compound  space group  case  theory  cell volume per atom [Å^3/atom]
FeCoNi2  Fm-3m, #225  -  EAM (force field)  11.3
Co2NiCu  Pmm2, #25  biaxial ε∥ = -1.2%, (001) plane  MACE-MPA-0 (machine-learned potential)  11.0
CdZnTe2  P3m1, #156  -  bond-order (force field)  30.7
Ta4WMo3N8  C2/m  -  PET-OMat-S (machine-learned potential)  10.5